SrRuO3 (SRO) (Imma)
functional: SCAN
N(E) within ~0.4 eV of E_F: 0.835 states/eV per atom
maximum local spin moment: 0.002 μ_B
observed: SrRuO3 (perovskite, Pnma): ordered moment = 1.4 μB (for Ru, neutron diffraction)

Ga2NP (R3m), neutral H interstitial, 28-atom cell, from the pure elements
functional: MS2
remark: doubtful: it includes the strain energy of another functional's geometry
ΔE_f: -0.03 eV

Hf3CN2 (P-3m1), neutral carbon vacancy (V_{C}), supercell of 24 atoms
functional: GGA-PBE
mean radial displacement of the defect's first coordination shell (positive outward): 0.055 Å
largest atomic shift in the host crystal: 0.056 Å

WTeMo2O12 (Cm)
functional: GGA-PBE
remark: doubtful: it includes the strain energy of another functional's geometry
E_f: -1.53 eV/atom